Computed values

PdSr$_{2}$BaBO$_{2}$N [P4/nmm] by r2SCAN+rVV10 → K$_{0}$ 95 GPa
ThSi$_{2}$ [I4$_{1}$/amd] by r2SCAN → K$_{0}$ 111 GPa
KMg$_{3}$PdAs$_{3}$O$_{12}$ [C2/c] by r2SCAN → G 53 GPa, tensile modulus 137 GPa
AlRu$_{6}$Ti$_{3}$Si$_{2}$ [C2/m], (110) facet by r2SCAN → electron work function 4.19 eV
Nb$_{2}$YC$_{3}$ [P$\bar{3}$m1] by r2SCAN → computed electronic band gap 0.00 eV
InMg$_{14}$LiSeS$_{15}$ [Amm2] by derived from HSE06, and from the study of doping limits (r2SCAN, against HSE06's band edges) → Fermi energy range ΔE$_{F}$ between the two doping limits 0.74 eV
Tl$_{2}$Sc$_{9}$B$_{16}$ [P$\bar{6}$m2] by r2SCAN → calculated density 5.24 g/cc, ΔE vs. competing phases 29 meV per atom, cohesive energy 5.97 eV/atom, total density of states (TDOS) at E$_{F}$ 0.38 per eV per atom
LaI$_{2}$Cl [I4/m] by r2SCAN → net spin moment 0.00 μB/atom
Sn$_{3}$GaMnAg$_{7}$Te$_{4}$Se$_{8}$ [P1] by r2SCAN+rVV10 → net spin moment 0.00 μB/atom
Al$_{8}$Ga$_{23}$TiSb$_{32}$ [Cmm2] by r2SCAN+rVV10 → calculated density 5.20 g/cc, ΔE vs. competing phases 29 meV per atom, cohesive energy 3.23 eV/atom
MgSiO$_{3}$ [C2/m] by PBEsol → calculated density 3.32 g/cc, ΔE vs. competing phases 38 meV per atom [experiment: MgSiO3 (enstatite (orthorhombic pyroxene), Pbca): density 3.198 g/cm³ (single crystal, 298 K)]
In$_{2}$Ni$_{2}$Ca [C2/m] by r2SCAN → cell volume per atom 20.1 Å3/atom
Zr$_{2}$MgO$_{5}$ [C2/c] by r2SCAN → calculated density 4.99 g/cc, ΔE vs. competing phases 89 meV per atom, cohesive energy 6.87 eV/atom
B2DyRh2 [I4/mmm] by r2SCAN → K$_{0}$ 128 GPa
Hg$_{3}$As$_{2}$Se$_{6}$ [I$\bar{4}$3m] by the study of doping limits (r2SCAN+rVV10, against HSE06's band edges) → p-type doping limit above the VBM 0.10 eV, n-type doping limit below the CBM 0.45 eV, doping limit (lesser of n-type and p-type) 0.10 eV
SnBi$_{3}$O$_{7}$ [C222$_{1}$], (011) facet by r2SCAN+rVV10 → surface energy σ 0.72 J/m²
NbSn$_{2}$AlO$_{6}$ [R3], (0001) facet by r2SCAN → surface energy σ 0.03 J/m²
PbIn15Te8S16 [Cm] by HSEsol → cell volume per atom 31.7 Å3/atom
Be$_{2}$Ge$_{2}$As$_{3}$P [C2] by the study of doping limits (r2SCAN, against HSE06's band edges) → n-type doping limit below the CBM 0.11 eV, p-type doping limit above the VBM -0.33 eV, doping limit (lesser of n-type and p-type) -0.33 eV
HfNbO4 [P21/c] by r2SCAN → calculated density 7.75 g/cc, ΔE vs. competing phases 47 meV per atom, cohesive energy 7.28 eV/atom
Al$_{2}$GaZnSiN$_{5}$ [P2$_{1}$] by HSE06 → computed electronic band gap 4.85 eV
AlTi$_{3}$Na$_{9}$As$_{8}$ [C2] by PBEsol → net spin moment 0.00 μB/atom
Al$_{2}$RuNi$_{2}$Te [P4/nmm] by r2SCAN → K$_{0}$ 51 GPa
AlGa$_{2}$Ta [P4/mmm] by r2SCAN → cell volume per atom 15.7 Å3/atom